r²SCAN run on NdZnIn (space group P63/mmc), (10-12) surface finished: E_surf = 0.89 J m⁻²
r2SCAN+rVV10 run on AgCdGaTe3 (space group C222_1, #20), (011)-oriented surface finished: E_surf = 0.39 J m⁻²
r2SCAN+rVV10 run on In2TeS2 (space group Cc, #9), (100)-oriented surface (remark: perhaps lowered by a distortion) finished: E_surf = 0.45 J m⁻²
r2SCAN+rVV10 run on Cr3C2 (chrome carbide) (space group Cmcm, #63), (130)-oriented surface finished: E_surf = 2.30 J m⁻²